Simulation summary

Ba2ZrTiO6 (No. 25) by SevenNet-l3i5 (machine-learned potential) → average volume per atom 14.5 A^3/atom
high tridymite (SiO2), biaxial ε∥ = +1.6%, (10-10) plane by DFT-PBE → elastic strain energy 6.114 meV/atom, mean in-plane stress (negative in compression) 3.555 GPa